How well do first-principles methods describe rock-salt CaO (Fm-3m)?

Longitudinal speed of sound
- calculated, PBE: 7.882 km/s
- calculated, LAK: 8.21 km/s
- calculated, HSE06: 8.115 km/s
- calculated, PBEsol: 8.067 km/s
- calculated, r2SCAN+rVV10, from the elastic constants: 8.25 km/s
- calculated, r2SCAN: 8.226 km/s
- calculated, AM05: 7.94 km/s
- calculated, r2SCAN+D3(BJ): 8.3 km/s
- calculated, RPBE: 7.63 km/s
- calculated, r2SCAN+D3: 8.26 km/s
- calculated, SCAN: 8.22 km/s
- calculated, revTPSS: 8.01 km/s
- calculated, rev-vdW-DF2: 8.03 km/s
- calculated, LDA: 8.294 km/s
- measured: 7.945 km/s (lime, polycrystal, 298 K, 98% dense, ultrasonic interferometry)
- measured: 8.12 km/s (298 K)
- measured: 8.211 km/s (rock salt, 298 K, Hill average of single-crystal constants, pulse ultrasonics)

Electronic dielectric constant
- calculated, r2SCAN: 3.52
- calculated, r2SCAN0: 3.21
- calculated, PBEsol+D3(BJ): 3.887
- calculated, HSEsol: 3.38
- calculated, r2SCAN+D4: 3.525
- calculated, PBE: 3.782
- calculated, PBE0: 3.32
- calculated, HSE06+D3: 3.36
- calculated, r2SCAN+D3(BJ): 3.53
- calculated, PBEsol: 3.852
- calculated, LDA: 3.879
- calculated, r2SCAN with independent particles and HSE06's gap: 3.3
- calculated, r2SCAN+D3: 3.53
- calculated, HSE06: 3.34
- measured: 3.27